{"formula": "CrMoTa4(110) slab", "sg": "P4/mmm", "case": "6.7 Å thick film", "xc": "r²SCAN+rVV10", "density of states within about 0.2 eV of the Fermi level [states/eV per atom]": 1.100}
{"formula": "Ti2NbZn", "sg": "I4/mmm", "case": "(100) surface, 3.9 Å film", "xc": "r²SCAN", "density of states within about 0.2 eV of the Fermi level [states/eV per atom]": 1.187}